DFT results

compound, space group, system, method, remark, surface formation energy [J/m²], experiment
HfNbN2 (hafnium niobium nitride), "P-6m2, #187", "(11-20) surface, t_film = 7.6 Å", PET-OMAD-S (machine-learned potential), -, 2.48, -
dhcp Co, -, "(0001) surface, t_film = 6.0 Å", r²SCAN, doubtful: it includes the strain energy of another functional's geometry, 2.32, "Co (phase not stated): mean surface energy 2.282 J/m² (high temperature, printed temperature unit doubtful)"